At the DFT (PBEsol) level, TiCuZnAl (F-43m) (in the TiPdZnAl lattice) shows an EPC constant λ of 0.306 and a mean free path of electrons at room temperature of 6.231 nm.
At the r2SCAN+SOC level, Zr3V2NbN6 (P3m1) shows a density of electronic states g(E) within roughly 0.4 eV on either side of the Fermi level of 0.576 states/eV per atom.
At the DFT (r2SCAN) level, Cu2NiIn (P4/mmm) (remark: without LO-TO splitting) shows a top zone-centre optical mode of 228 cm⁻¹.
According to SevenNet-l3i5 (machine-learned potential), Ca2AlNbO6 (I4/m) has a lowest optical phonon frequency at Γ (imaginary shown as negative) of -113.9 cm⁻¹.